Relaxed structures from a DFT study of Ga on Au's site at the 1/2⟨110⟩ 60° dislocation in Au (Fm-3m)

They can include metastable forms and reference structures, such as a clean host or a free molecule. Learned potentials proposed many of the starting structures, and made any amorphous part.

The defect in the dipole's cell (Au629Ga), relaxed in PBEsol with the first 426 atoms held:
630
Lattice="43.9403 0 -0.7218 1.2405 28.2963 0.7132 0 0 8.6613" pbc="T T T"
Au 20.598 1.246 -0.286
Au 27.482 3.318 -0.309
Au 32.586 3.256 -0.284
Au 22.343 3.484 -0.265
Au 42.462 10.467 -0.264
Au 44.093 12.923 -0.321
Au 37.706 3.279 -0.156
Au 29.203 5.614 -0.243
Au 34.266 5.583 -0.192
Au 24.117 5.735 -0.234
Au 30.933 7.942 -0.177
Au 25.957 8.037 -0.189
Au 40.888 8.031 -0.162
Au 41.219 1.049 -0.068
Au 39.33 5.637 -0.109
Au 35.922 7.942 -0.146
Au 42.842 3.41 -0.025
Au 19.93 20.302 0.224
Au 3.418 10.666 0.269
Au 1.867 8.208 0.388
Au 1.799 15.387 0.369
Au 20.11 27.293 0.397
Au 0.494 5.775 0.713
Au 44.384 24.811 0.692
Au 2.457 1.239 0.805
Au 4.097 3.591 0.917
Au 23.183 1.144 1.118
Au 7.662 1.351 1.085
Au 30.035 3.273 1.136
Au 18.012 1.334 1.193
Au 12.848 1.4 1.218
Au 35.143 3.259 1.212
Au 24.919 3.391 1.15
Au 19.751 3.582 1.217
Au 31.735 5.588 1.218
Au 26.666 5.664 1.198
Au 21.545 5.822 1.233
Au 5.761 5.899 1.224
Au 43.357 8.107 1.224
Au 40.011 10.398 1.245
Au 41.647 12.837 1.196
Au 43.294 15.285 1.17
Au 38.634 0.983 1.28
Au 9.334 3.659 1.262
Au 14.542 3.7 1.284
Au 36.798 5.597 1.295
Au 16.305 5.97 1.303
Au 33.429 7.931 1.283
Au 28.44 7.978 1.257
Au 38.409 7.977 1.301
Au 23.492 8.119 1.263
Au 18.646 8.322 1.307
Au 25.274 10.454 1.323
Au 43.805 1.14 1.448
Au 40.27 3.332 1.357
Au 41.872 5.698 1.374
Au 11.007 5.981 1.366
Au 9.122 8.33 1.445
Au 13.89 8.419 1.369
Au 20.42 10.669 1.357
Au 15.572 10.831 1.417
Au 22.11 13.006 1.426
Au 10.721 10.801 1.496
Au 12.356 13.234 1.533
Au 17.24 13.196 1.471
Au 18.917 15.545 1.533
Au 4.005 22.616 1.545
Au 2.067 27.171 1.468
Au 5.866 10.718 1.619
Au 7.485 13.149 1.627
Au 9.132 15.587 1.625
Au 14.023 15.634 1.564
Au 20.619 17.889 1.6
Au 10.79 18.008 1.618
Au 15.715 18.008 1.606
Au 7.477 20.34 1.625
Au 12.456 20.394 1.639
Au 9.081 22.722 1.625
Au 5.604 24.982 1.56
Au 7.237 27.334 1.633
Au 4.296 8.295 1.67
Au 4.246 15.476 1.737
Au 5.88 17.917 1.686
Au 2.531 20.204 1.712
Au 17.445 20.357 1.665
Au 14.144 22.739 1.703
Au 19.211 22.674 1.725
Au 10.732 25.063 1.705
Au 0.971 10.565 1.813
Au 2.598 13.026 1.765
Au 0.98 17.745 1.847
Au 20.953 24.951 1.775
Au 15.841 25.058 1.786
Au 22.688 27.201 1.808
Au 12.407 27.382 1.825
Au 17.54 27.356 1.858
Au 43.414 27.073 2.108
Au 1.488 3.501 2.22
Au 3.093 5.848 2.314
Au 5.052 1.319 2.366
Au 20.598 1.246 2.601
Au 10.262 1.38 2.627
Au 27.482 3.318 2.578
Au 32.586 3.256 2.603
Au 22.343 3.484 2.622
Au 6.723 3.623 2.591
Au 29.203 5.614 2.644
Au 42.462 10.467 2.623
Au 44.093 12.923 2.566
Au 44.024 20.101 2.555
Au 15.429 1.388 2.66
Au 37.706 3.279 2.731
Au 11.938 3.695 2.737
Au 17.148 3.66 2.698
Au 34.266 5.583 2.695
Au 24.117 5.735 2.653
Au 18.942 5.908 2.709
Au 30.933 7.942 2.711
Au 35.922 7.942 2.741
Au 25.957 8.037 2.698
Au 40.888 8.031 2.725
Au 21.054 8.219 2.725
Au 41.219 1.049 2.819
Au 39.33 5.637 2.779
Au 8.383 5.939 2.796
Au 13.651 5.997 2.784
Au 11.514 8.386 2.846
Au 16.263 8.397 2.781
Au 22.843 10.556 2.78
Au 17.998 10.77 2.828
Au 42.842 3.41 2.863
Au 13.146 10.839 2.897
Au 19.678 13.114 2.891
Au 14.798 13.238 2.943
Au 1.439 22.538 2.922
Au 3.031 24.902 2.941
Au 6.713 8.3 2.967
Au 8.297 10.752 2.992
Au 9.92 13.196 3.019
Au 11.576 15.624 3.033
Au 16.472 15.608 2.99
Au 18.173 17.963 3.049
Au 6.548 22.679 3.028
Au 4.653 27.264 2.984
Au 5.044 13.1 3.134
Au 6.69 15.538 3.118
Au 8.333 17.971 3.086
Au 13.252 18.023 3.052
Au 4.998 20.283 3.091
Au 19.93 20.302 3.111
Au 9.963 20.378 3.069
Au 14.952 20.387 3.098
Au 11.613 22.74 3.112
Au 8.168 25.039 3.072
Au 3.418 10.666 3.156
Au 3.428 17.845 3.199
Au 16.676 22.719 3.165
Au 18.393 25.019 3.232
Au 13.289 25.069 3.204
Au 9.827 27.364 3.191
Au 1.867 8.208 3.275
Au 1.799 15.387 3.256
Au 20.11 27.293 3.284
Au 14.975 27.384 3.3
Au 0.494 5.775 3.6
Au 44.384 24.811 3.579
Au 2.457 1.239 3.692
Au 4.097 3.591 3.804
Au 23.183 1.144 4.005
Au 7.662 1.351 3.972
Au 30.035 3.273 4.023
Au 24.919 3.391 4.037
Au 18.012 1.334 4.08
Au 12.848 1.4 4.105
Au 35.143 3.259 4.099
Au 19.751 3.582 4.104
Au 9.334 3.659 4.149
Au 31.735 5.588 4.105
Au 26.666 5.664 4.085
Au 21.545 5.822 4.12
Au 5.761 5.899 4.111
Au 28.44 7.978 4.144
Au 43.357 8.107 4.111
Au 40.011 10.398 4.132
Au 41.647 12.837 4.083
Au 43.294 15.285 4.057
Au 38.634 0.983 4.167
Au 40.27 3.332 4.244
Au 14.542 3.7 4.171
Au 36.798 5.597 4.182
Au 16.305 5.97 4.191
Au 33.429 7.931 4.17
Au 38.409 7.977 4.188
Au 23.492 8.119 4.15
Au 18.646 8.322 4.194
Au 25.274 10.454 4.21
Au 20.42 10.669 4.245
Au 43.805 1.14 4.335
Au 41.872 5.698 4.261
Au 11.007 5.981 4.253
Au 9.122 8.33 4.332
Au 13.89 8.419 4.257
Au 15.572 10.831 4.304
Au 22.11 13.006 4.313
Au 10.721 10.801 4.383
Au 12.356 13.234 4.42
Au 17.24 13.196 4.358
Au 18.917 15.545 4.42
Au 4.005 22.616 4.433
Au 5.604 24.982 4.447
Au 2.067 27.171 4.355
Au 5.866 10.718 4.506
Au 7.485 13.149 4.514
Au 9.132 15.587 4.512
Au 14.023 15.634 4.451
Au 20.619 17.889 4.487
Au 10.79 18.008 4.505
Au 15.715 18.008 4.493
Au 7.477 20.34 4.512
Au 12.456 20.394 4.526
Au 9.081 22.722 4.512
Au 7.237 27.334 4.52
Au 4.296 8.295 4.557
Au 4.246 15.476 4.624
Au 5.88 17.917 4.573
Au 2.531 20.204 4.599
Au 17.445 20.357 4.552
Au 14.144 22.739 4.59
Au 19.211 22.674 4.612
Au 10.732 25.063 4.592
Au 0.971 10.565 4.7
Au 2.598 13.026 4.652
Au 0.98 17.745 4.734
Au 20.953 24.951 4.662
Au 15.841 25.058 4.673
Au 22.688 27.201 4.695
Au 12.407 27.382 4.712
Au 17.54 27.356 4.746
Au 43.414 27.073 4.996
Au 1.488 3.501 5.107
Au 3.093 5.848 5.201
Au 5.052 1.319 5.253
Au 44.024 20.101 5.442
Au 20.598 1.246 5.488
Au 10.262 1.38 5.514
Au 15.429 1.388 5.547
Au 27.482 3.318 5.465
Au 32.586 3.256 5.49
Au 22.343 3.484 5.51
Au 6.723 3.623 5.478
Au 29.203 5.614 5.531
Au 24.117 5.735 5.54
Au 42.462 10.467 5.51
Au 44.093 12.923 5.453
Au 37.706 3.279 5.618
Au 11.938 3.695 5.624
Au 17.148 3.66 5.586
Au 34.266 5.583 5.582
Au 18.942 5.908 5.596
Au 30.933 7.942 5.598
Au 35.922 7.942 5.628
Au 25.957 8.037 5.586
Au 40.888 8.031 5.612
Au 21.054 8.219 5.612
Au 41.219 1.049 5.706
Au 39.33 5.637 5.666
Au 8.383 5.94 5.683
Au 13.651 5.997 5.671
Au 11.514 8.386 5.733
Au 16.263 8.397 5.668
Au 22.843 10.556 5.667
Au 17.998 10.77 5.715
Au 42.842 3.41 5.75
Au 13.145 10.839 5.784
Au 19.678 13.114 5.778
Au 14.798 13.238 5.83
Au 1.439 22.538 5.809
Au 3.031 24.902 5.828
Au 6.713 8.3 5.855
Au 8.297 10.752 5.879
Au 9.92 13.196 5.906
Au 11.576 15.624 5.92
Au 16.472 15.608 5.877
Au 13.252 18.023 5.939
Au 18.173 17.963 5.936
Au 6.548 22.679 5.916
Au 4.653 27.264 5.871
Au 3.418 10.666 6.043
Au 5.044 13.1 6.021
Au 6.69 15.538 6.005
Au 8.333 17.971 5.973
Au 4.998 20.283 5.978
Au 19.93 20.302 5.998
Au 9.963 20.378 5.956
Au 14.952 20.387 5.985
Au 11.613 22.74 5.999
Au 8.168 25.039 5.959
Au 1.799 15.387 6.143
Au 3.428 17.845 6.086
Au 16.676 22.719 6.052
Au 18.393 25.019 6.119
Au 13.289 25.069 6.091
Au 9.827 27.364 6.078
Au 1.867 8.208 6.162
Au 20.11 27.293 6.171
Au 14.975 27.384 6.187
Au 0.494 5.775 6.487
Au 44.384 24.811 6.466
Au 2.457 1.239 6.579
Au 4.097 3.591 6.692
Au 23.183 1.144 6.893
Au 7.662 1.351 6.859
Au 30.035 3.273 6.91
Au 24.919 3.391 6.925
Au 43.294 15.285 6.944
Au 18.012 1.334 6.968
Au 12.848 1.4 6.992
Au 35.143 3.259 6.987
Au 19.751 3.582 6.991
Au 9.334 3.659 7.037
Au 31.735 5.588 6.992
Au 26.666 5.664 6.973
Au 21.545 5.822 7.007
Au 5.761 5.899 6.998
Au 28.44 7.978 7.031
Au 23.492 8.119 7.038
Au 43.357 8.107 6.999
Au 40.011 10.398 7.019
Au 41.647 12.837 6.971
Au 38.634 0.983 7.053
Au 40.27 3.332 7.131
Au 14.542 3.7 7.058
Au 36.798 5.597 7.069
Au 41.872 5.698 7.149
Au 11.007 5.981 7.14
Au 16.305 5.97 7.078
Au 33.429 7.931 7.057
Au 38.409 7.977 7.075
Au 18.646 8.322 7.081
Au 13.89 8.419 7.144
Au 25.274 10.454 7.098
Au 20.42 10.669 7.131
Au 43.805 1.14 7.223
Au 9.122 8.33 7.219
Au 15.572 10.831 7.191
Au 22.11 13.006 7.2
Au 17.24 13.196 7.245
Au 2.067 27.171 7.242
Au 10.721 10.801 7.27
Au 12.356 13.234 7.307
Au 18.917 15.545 7.307
Au 14.023 15.634 7.338
Au 4.005 22.616 7.32
Au 5.604 24.982 7.334
Au 4.296 8.295 7.444
Au 5.866 10.718 7.393
Au 7.485 13.149 7.402
Au 9.132 15.587 7.399
Au 20.619 17.889 7.374
Au 10.79 18.008 7.392
Au 15.715 18.008 7.38
Au 7.477 20.34 7.399
Au 12.456 20.394 7.413
Au 17.445 20.357 7.439
Au 9.081 22.722 7.399
Au 7.237 27.334 7.407
Au 2.598 13.026 7.539
Au 4.246 15.476 7.511
Au 5.88 17.917 7.461
Au 2.531 20.204 7.486
Au 14.144 22.739 7.477
Au 19.211 22.674 7.499
Au 20.953 24.951 7.549
Au 10.732 25.063 7.479
Au 0.971 10.565 7.586
Au 0.98 17.745 7.621
Au 15.841 25.058 7.56
Au 22.688 27.201 7.582
Au 12.407 27.382 7.599
Au 17.54 27.356 7.633
Au 43.414 27.073 7.883
Au 1.488 3.502 7.994
Au 5.052 1.319 8.14
Au 3.093 5.848 8.088
Au 44.024 20.101 8.33
Au 10.262 1.38 8.401
Au 15.429 1.388 8.434
Au 6.723 3.623 8.365
Au 11.938 3.695 8.511
Au 17.148 3.66 8.472
Au 18.942 5.908 8.483
Au 21.054 8.219 8.499
Au 8.383 5.939 8.569
Au 13.651 5.997 8.558
Au 11.514 8.386 8.62
Au 16.263 8.397 8.555
Au 22.843 10.556 8.554
Au 17.998 10.77 8.602
Au 6.713 8.3 8.741
Au 13.146 10.839 8.671
Au 19.678 13.114 8.665
Au 14.798 13.238 8.717
Au 1.439 22.538 8.695
Au 3.031 24.902 8.715
Au 8.297 10.752 8.766
Au 9.92 13.196 8.793
Au 11.576 15.624 8.807
Au 16.472 15.608 8.764
Au 13.252 18.023 8.826
Au 18.173 17.963 8.823
Au 9.963 20.378 8.843
Au 6.548 22.679 8.802
Au 8.168 25.039 8.846
Au 4.653 27.264 8.757
Au 5.044 13.1 8.908
Au 6.69 15.538 8.892
Au 8.333 17.971 8.86
Au 4.998 20.283 8.865
Au 14.952 20.387 8.872
Au 11.613 22.74 8.886
Au 16.676 22.719 8.939
Au 3.428 17.845 8.973
Au 18.393 25.019 9.006
Au 13.289 25.069 8.977
Au 9.827 27.364 8.965
Au 14.975 27.384 9.074
Au 30.899 0.941 -0.372
Au 25.765 1.05 -0.354
Au 36.042 0.955 -0.274
Au 37.558 10.347 -0.159
Au 39.203 12.779 -0.189
Au 40.849 15.216 -0.202
Au 42.471 17.648 -0.218
Au 32.637 10.304 -0.129
Au 27.72 10.378 -0.126
Au 29.423 12.735 -0.067
Au 34.317 12.7 -0.109
Au 35.977 15.124 -0.095
Au 37.598 17.571 -0.061
Au 24.541 12.895 -0.036
Au 31.101 15.109 -0.023
Au 26.219 15.233 0.035
Au 32.749 17.526 0.009
Au 39.167 20.021 -0.024
Au 21.355 15.453 0.074
Au 27.904 17.578 0.102
Au 23.054 17.791 0.146
Au 29.687 19.95 0.133
Au 34.315 19.955 0.068
Au 32.205 22.278 0.141
Au 37.497 22.383 0.141
Au 24.852 20.127 0.205
Au 26.907 22.436 0.231
Au 33.92 24.613 0.202
Au 21.754 22.603 0.273
Au 28.709 24.688 0.25
Au 39.151 24.698 0.335
Au 23.524 24.861 0.307
Au 30.446 26.936 0.275
Au 35.601 26.936 0.3
Au 25.272 27.101 0.331
Au 40.818 27 0.548
Au 42.774 22.467 0.586
Au 33.463 0.939 1.097
Au 28.337 0.975 1.072
Au 30.175 10.327 1.316
Au 35.1 10.312 1.305
Au 36.762 12.732 1.3
Au 38.41 15.17 1.301
Au 40.025 17.602 1.317
Au 41.591 20.023 1.273
Au 31.87 12.7 1.355
Au 26.977 12.798 1.392
Au 33.539 15.097 1.385
Au 35.172 17.528 1.425
Au 28.656 15.144 1.454
Au 23.787 15.343 1.5
Au 30.323 17.497 1.514
Au 36.745 19.993 1.487
Au 25.48 17.682 1.571
Au 32.004 19.891 1.58
Au 27.271 20.025 1.621
Au 34.876 22.339 1.577
Au 29.541 22.364 1.644
Au 22.404 20.222 1.663
Au 40.114 22.418 1.702
Au 24.317 22.519 1.699
Au 31.323 24.612 1.653
Au 36.536 24.661 1.671
Au 26.11 24.764 1.721
Au 33.018 26.916 1.714
Au 27.858 27.009 1.744
Au 38.204 26.968 1.837
Au 41.773 24.727 1.991
Au 30.898 0.939 2.514
Au 25.764 1.051 2.532
Au 36.042 0.955 2.614
Au 37.558 10.347 2.728
Au 39.203 12.779 2.699
Au 40.849 15.215 2.685
Au 42.473 17.648 2.669
Au 32.636 10.305 2.756
Au 27.718 10.376 2.761
Au 29.42 12.727 2.82
Au 34.318 12.693 2.775
Au 35.975 15.125 2.79
Au 37.592 17.573 2.824
Au 24.541 12.895 2.851
Au 31.098 15.086 2.867
Au 26.219 15.234 2.922
Au 32.756 17.469 2.915
Au 39.165 20.019 2.86
Au 21.355 15.453 2.962
Au 27.899 17.577 2.99
Au 23.057 17.793 3.034
Au 29.639 19.94 3.046
Au 34.377 19.933 2.986
Au 32.214 22.322 3.047
Au 37.496 22.378 3.027
Au 24.856 20.128 3.095
Au 26.908 22.43 3.116
Au 33.926 24.619 3.087
Au 28.713 24.676 3.131
Au 21.754 22.603 3.16
Au 39.148 24.697 3.221
Au 23.524 24.861 3.194
Au 30.442 26.934 3.166
Au 35.602 26.937 3.187
Au 25.271 27.101 3.217
Au 40.817 26.999 3.435
Au 42.775 22.467 3.473
Au 33.462 0.938 3.984
Au 28.337 0.976 3.96
Au 30.174 10.324 4.204
Au 35.1 10.311 4.193
Au 31.869 12.69 4.247
Au 36.76 12.731 4.186
Au 38.409 15.17 4.186
Au 40.025 17.601 4.201
Au 41.589 20.022 4.16
Au 26.977 12.798 4.279
Au 28.655 15.145 4.342
Au 33.542 15.076 4.274
Au 35.176 17.519 4.319
Au 23.788 15.344 4.387
Au 30.324 17.496 4.396
Au 36.752 19.991 4.394
Au 25.483 17.684 4.461
Au 32.007 19.884 4.454
Au 27.282 20.029 4.528
Au 34.878 22.337 4.46
Au 29.535 22.365 4.53
Au 22.404 20.222 4.55
Au 40.114 22.418 4.587
Au 24.318 22.521 4.586
Au 31.324 24.601 4.55
Au 36.534 24.661 4.558
Au 26.111 24.766 4.605
Au 33.016 26.915 4.602
Au 27.858 27.01 4.627
Au 38.203 26.968 4.724
Au 41.774 24.727 4.878
Au 30.898 0.941 5.402
Au 25.765 1.05 5.42
Au 36.04 0.954 5.5
Au 32.637 10.302 5.645
Au 37.558 10.347 5.615
Au 27.719 10.377 5.649
Au 39.203 12.779 5.585
Au 40.848 15.215 5.572
Au 42.471 17.648 5.556
Au 29.421 12.731 5.709
Au 34.317 12.694 5.666
Au 24.542 12.896 5.738
Au 35.976 15.12 5.678
Au 37.599 17.568 5.711
Au 39.169 20.02 5.75
Au 31.098 15.096 5.757
Au 26.22 15.236 5.809
Au 21.355 15.453 5.848
Au 32.757 17.48 5.805
Au 27.907 17.583 5.878
Au 23.055 17.792 5.921
Au 34.323 19.946 5.902
Au 37.498 22.383 5.913
Au 29.707 19.963 5.967
Au 24.855 20.128 5.979
Au 32.214 22.262 5.954
Au 26.905 22.438 6.004
Au 21.755 22.604 6.047
Au 33.916 24.611 5.97
Au 28.708 24.688 6.013
Au 39.152 24.698 6.108
Au 23.524 24.861 6.081
Au 30.447 26.934 6.051
Au 35.597 26.935 6.074
Au 25.272 27.101 6.105
Au 40.819 27 6.321
Au 42.774 22.467 6.36
Au 28.337 0.975 6.846
Au 33.463 0.939 6.872
Au 41.591 20.022 7.049
Au 30.174 10.326 7.091
Au 35.1 10.313 7.08
Au 31.869 12.695 7.133
Au 36.762 12.731 7.075
Au 38.409 15.169 7.074
Au 40.026 17.601 7.09
Au 26.977 12.799 7.166
Au 33.54 15.089 7.166
Au 28.656 15.151 7.229
Au 35.184 17.518 7.201
Au 23.787 15.343 7.274
Au 30.334 17.526 7.283
Au 25.481 17.681 7.346
Ga 32.004 19.921 7.349
Au 36.75 19.995 7.271
Au 34.888 22.361 7.349
Au 27.274 20.027 7.402
Au 22.404 20.222 7.436
Au 29.513 22.395 7.423
Au 31.331 24.605 7.429
Au 36.542 24.669 7.445
Au 40.115 22.418 7.475
Au 24.317 22.521 7.473
Au 26.111 24.767 7.495
Au 33.02 26.916 7.489
Au 27.858 27.01 7.516
Au 38.207 26.971 7.611
Au 41.773 24.728 7.765
